First-principles data

[DFT-PBE] ordered Zr₀.₅Ti₀.₅N (space group P6̄m2) (remark: doubtful: it includes the strain energy of another functional's geometry): heat of formation = -1.7 eV atom⁻¹
[PET-OMAD-S (machine-learned potential)] NaSnAs (space group P6₃mc): heat of formation = -0.3 eV atom⁻¹
[DFT-PBE] LiPd₇ (space group Fm3̄m): heat of formation = -0.2 eV atom⁻¹
[DFT-PBEsol] Ba₂NBr (space group R3̄m): heat of formation = -1.4 eV atom⁻¹
[RPBE] CdHgSe2 (space group P3m1): heat of formation = -0.5 eV atom⁻¹
[DFT-PBEsol] HfZrTi2N4 (space group I-4m2): heat of formation = -1.9 eV atom⁻¹
[DFT-r2SCAN] ordered Hg₀.₅Zn₀.₅Te (space group P3m1): heat of formation = -0.4 eV atom⁻¹
[PET-OMat-S (machine-learned potential)] Nb₂InC MAX phase: heat of formation = -0.4 eV atom⁻¹
[SevenNet-0 (machine-learned potential)] HgMgBi (space group P4/nmm): heat of formation = -0.1 eV atom⁻¹
[DFT-PBEsol] rock-salt LaSe: heat of formation = -2.0 eV atom⁻¹; vs observed: formation enthalpy -398.5 kJ/mol (298.15 K, derived from measured atomisation enthalpy, Knudsen effusion mass spectrometry)
[PBE+SOC] Ta₃Ag (space group Pm3̄m): heat of formation = 0.3 eV atom⁻¹
[DFT-r2SCAN] Co₃NiAl₄ (space group Im3̄m) (remark: doubtful: it includes the strain energy of another functional's geometry): heat of formation = -0.6 eV atom⁻¹
[MACE-MPA-0 (machine-learned potential)] ordered Al₀.₅In₀.₅N (space group R3̄m): heat of formation = -0.4 eV atom⁻¹
[DFT-PBEsol] NiCuAl₂ (space group P4/mmm): heat of formation = -0.5 eV atom⁻¹
[DFT-r2SCAN] Mo₂RhAl₅ (space group P4/mmm): heat of formation = -0.3 eV atom⁻¹
[PET-OMAD-S (machine-learned potential)] ordered ScAs₀.₇₅P₀.₂₅ (space group Pm3̄m): heat of formation = -1.4 eV atom⁻¹
[PET-MAD-S 1.6 (machine-learned potential)] Hf2NbN3 (space group P-3m1): heat of formation = -1.7 eV atom⁻¹
[DFT-r2SCAN] TiWN (space group P3m1): heat of formation = -0.9 eV atom⁻¹
[DFT-PBEsol] ordered Sc₀.₅Al₀.₅N (space group P3m1): heat of formation = -1.6 eV atom⁻¹
[DFT-r2SCAN] NbTa2C3 (space group P-3m1): heat of formation = -0.7 eV atom⁻¹
[PET-OMat-S (machine-learned potential)] Al2PSb (space group R-3m): heat of formation = -0.1 eV atom⁻¹
[DFT-r2SCAN] tetragonal PbTiO₃: heat of formation = -2.6 eV atom⁻¹; vs observed: formation enthalpy -1145.2 kJ/mol (tetragonal, 298 K)
[DFT-PBEsol] TaMo2B6 (space group R-3m): heat of formation = -0.5 eV atom⁻¹
[DFT-PBE] BeAlNi2 (space group Fm-3m): heat of formation = -0.5 eV atom⁻¹
[DFT-r2SCAN] PtRhCu6 (space group P-6m2): heat of formation = 0.0 eV atom⁻¹
[DFT (LDA)] LaB₆ (space group Pm3̄m): heat of formation = -0.5 eV atom⁻¹; vs observed: formation enthalpy -400.4 kJ/mol (298 K, solution calorimetry in Pt)
[DFT-r2SCAN] RbLuTe2 (space group R-3m) (remark: doubtful: it includes the strain energy of another functional's geometry): heat of formation = -1.6 eV atom⁻¹
[PET-MAD-S 1.6 (machine-learned potential)] W₂PtAl₅ (space group P4/mmm): heat of formation = -0.2 eV atom⁻¹
[MACE-MPA-0 (machine-learned potential)] SrGa₄ (space group I4/mmm): heat of formation = -0.4 eV atom⁻¹
[DFT (LDA)] MoTiN₂ (space group P6̄m2): heat of formation = -1.4 eV atom⁻¹
[AM05] Cd₃Se₂Te (space group P3̄m1) (remark: doubtful: it includes the strain energy of another functional's geometry): heat of formation = -0.4 eV atom⁻¹
[DFT-PBEsol] ordered Ge₀.₅Si₀.₅O₂ (space group I4̄): heat of formation = -2.3 eV atom⁻¹